First-principles data

[HSE06 hybrid DFT] MgCd3SSe3(010) surface (space group No. 8), 10.6 Å thick film: calculated Eg^dir = 2.644 eV
[HSE12] Mg2SeTe(11-20) surface (space group No. 160), 6.6 Å thick film (remark: doubtful: it includes the strain energy of another functional's geometry): γ_surf = 0.41 J/m²
[HSE06 hybrid DFT] LaYAgAl (space group F-43m), (110) surface, 7.8 Å film (remark: doubtful: it includes the strain energy of another functional's geometry): γ_surf = 0.96 J/m²
[DFT-LDA] SrPdP(100) surface (space group No. 109), 6.3 Å thick film: work function Φ = 3.06 eV
[PET-OMAD-S (machine-learned potential)] Ti2VC2 (space group C2/m): isotropic shear modulus μ (Hill approximation) = 108.0 GPa, E_VRH = 272.8 GPa, Voigt-Reuss-Hill Poisson ratio ν_VRH = 0.263, longitudinal wave velocity of the polycrystalline aggregate = 8.164 km s⁻¹, vt (polycrystal) = 4.628 km s⁻¹, ΘD (elastic) = 683.8 K
[rVV10] AgBrCl (space group No. 11), two-dimensional structure, thickness of 2 layers: cleavage energy = 0.33 J/m²
[r2SCAN meta-GGA] Ga7P4As3 (space group No. 8), silicon incorporated on the gallium sublattice (site 7 of 7), 1 out of 14 (remark: doubtful): ΔE_sub = 1.65 eV
[r2SCAN meta-GGA] beta-Li3TaO4 (space group C2/c), Re substituting for Ta, 1 in 4 (remark: doubtful: differences from other cells or methods may come from unequal k-meshes, smearings or other settings): largest local spin magnetic moment μ_spin = 1.004 μB
[r2SCAN+D3(BJ)] RhTeCl (space group No. 12), two-dimensional structure, thickness 1 layer: CBM depth below vacuum = 4.35 eV
[HSE06 hybrid DFT] Hf2Zr2MoC5 (space group No. 160), neutral vacancy on the carbon sublattice (site 4 of 5), 30-site supercell, all Δμ = 0 relative to the elemental phases (remark: doubtful: it includes the strain energy of another functional's geometry): defect formation enthalpy ΔHf = -0.91 eV
[HSE06 hybrid DFT] BaSrAu4(100) surface (space group No. 71), 4.7 Å thick film (remark: doubtful): work function Φ = 3.59 eV
[r2SCAN+rVV10] ZnCrAlS4 (space group No. 74), gallium incorporated on the aluminum sublattice, 1 out of 4: total magnetic moment per cell = 12 μB, largest local spin magnetic moment μ_spin = 2.856 μB
[r2SCAN meta-GGA] BaPt2Au3 (space group No. 191), neutral vacancy on the barium sublattice, 36-site supercell: average outward displacement of the defect's nearest neighbors = -0.046 Å, greatest distance moved by any host atom = 0.179 Å
[HSE06 hybrid DFT] Li2MgRuO4 (space group No. 10): calculated energy separation between the highest filled and lowest empty states = 1.926 eV, largest local spin magnetic moment μ_spin = 1.314 μB
[PET-OMat-S (machine-learned potential)] Ag6P2Te7S (space group No. 6): isotropic shear modulus μ (Hill approximation) = 11.85 GPa, E_VRH = 32.17 GPa, largest normal-mode wavenumber at the simulation cell's Brillouin-zone center = 416.9 cm-1, energy of mixing ΔE_mix (reference states: Ag3PS4 and Ag3PTe4, both in space group Pmn21) = 6.806 meV per atom, Voigt-Reuss-Hill Poisson ratio ν_VRH = 0.357, longitudinal wave velocity of the polycrystalline aggregate = 3.066 km s⁻¹
[DFT (PBEsol)] Sc6ReO12 (space group No. 148): magnetic moment per atom = 0.05 μB per atom